Computed values

methylated amorphous SiO2 (a model of SiOCH), with 2.8 Si-CH3 and 1.4 OH per nm², carrying the product of O-H* + Ru(cymene)(chd) → O-Ru(cymene)(chd·H)*, reaction Ru(cymene)(chd·H)* + H2 → Ru(chd·H)(H2)* + cymene (with further changes of bonds), A = 1.45 nm², P = 10 Pa | transition-state theory on HSE06-D3(BJ)//r²SCAN+rVV10 (remark: not checked against measurements; a lower path may exist; one patch of a glass that a learned potential made; other bonds change too; the slab may have a lower form; with estimated vibrations) | log₁₀ of the net reaction rate per surface site (s⁻¹) at 150 °C, side reactions ignored: -12.9 | log₁₀ of the net reaction rate per surface site (s⁻¹) at 250 °C, side reactions ignored: -9.7 | log₁₀ of the net reaction rate per surface site (s⁻¹) at 350 °C, side reactions ignored: -7.6 | log₁₀ of the net reaction rate per surface site (s⁻¹) at 450 °C, side reactions ignored: -6.0